{"compound": "monoclinic HfO₂", "system": "Tc at the Hf position, charge +1, spin 1, about C1 symmetry, nucleus: O with 1 Tc at 2.08 Å and 3 Hf at 2.19 to 2.29 Å, 2.08 Å from the atom with the most spin", "method": "r²SCAN on HSE06 geometries", "quadrupole coupling eQVzz/h of ¹⁷O [MHz]": -3.75, "net spin on the atom (in its Voronoi cell) [electrons]": 0.054}
{"compound": "monoclinic ZrO2", "space_group": "P21/c", "system": "Hf on Zr's site next to Ti on Zr's site, charge -2, spin 1, about C1 symmetry, nucleus: O with 2 Zr at 2.11 to 2.20 Å, 1 Hf at 2.12 Å and 1 Ti at 2.31 Å, 2.31 Å from the atom with the most spin", "method": "r²SCAN on HSE06 geometries", "quadrupole coupling eQVzz/h of ¹⁷O [MHz]": -0.78, "net spin on the atom (in its Voronoi cell) [electrons]": 0.024}
{"compound": "α-Al2O3", "space_group": "R-3c", "system": "Ga on Al's site next to Mg on Al's site, charge 0, spin 1/2, about C1 symmetry, nucleus: O with 4 Al at 1.88 to 2.03 Å, 2.48 Å from the atom with the most spin", "method": "r²SCAN on HSE06 geometries", "quadrupole coupling eQVzz/h of ¹⁷O [MHz]": -1.15, "net spin on the atom (in its Voronoi cell) [electrons]": 0.164}
{"compound": "HfZrO4", "space_group": "Pc", "system": "F on O's site next to La on Hf's site, polar orthorhombic phase, Hf and Zr in alternate (001) planes, charge -1, spin 1/2, on the O site with 1 Hf and 2 Zr at a mean 2.11 Å, about C1 symmetry, nucleus: O with 2 Zr at 2.14 to 2.15 Å and 2 Hf at 2.14 to 2.19 Å, 2.15 Å from the atom with the most spin", "method": "r²SCAN on HSE06 geometries", "quadrupole coupling eQVzz/h of ¹⁷O [MHz]": -0.81, "net spin on the atom (in its Voronoi cell) [electrons]": 0.085}
{"compound": "β-Ga2O3", "space_group": "C2/m", "system": "Be on Ga's site next to Cl on O's site, charge +1, spin 1/2, on the Ga site with 4 O at a mean 1.84 Å and the O site with 3 Ga at a mean 1.91 Å, about C1 symmetry, nucleus: O with 3 Ga at 1.88 to 2.03 Å, 2.31 Å from the atom with the most spin", "method": "r²SCAN on HSE06 geometries", "quadrupole coupling eQVzz/h of ¹⁷O [MHz]": -1.14, "net spin on the atom (in its Voronoi cell) [electrons]": 0.332}
{"compound": "cubic Y2O3", "space_group": "Ia-3", "system": "Ca on Y's site next to N on O's site, charge +2, spin 1, on the Y site with 6 O at a mean 2.28 Å, about C1 symmetry, nucleus: O with 4 Y at 2.28 to 2.31 Å, 2.89 Å from the atom with the most spin", "method": "r²SCAN on HSE06 geometries", "quadrupole coupling eQVzz/h of ¹⁷O [MHz]": 1.04, "net spin on the atom (in its Voronoi cell) [electrons]": 0.029}
{"compound": "rutile (titania)", "system": "point defect Pt_Ti, charge -1, spin 1/2, about D2h symmetry, nucleus: O with 2 Ti at 1.87 to 1.88 Å and 1 Pt at 2.08 Å, 2.08 Å from the atom with the most spin, mean of 2 alike", "method": "r²SCAN on HSE06 geometries", "quadrupole coupling eQVzz/h of ¹⁷O [MHz]": -4.90, "net spin on the atom (in its Voronoi cell) [electrons]": 0.041}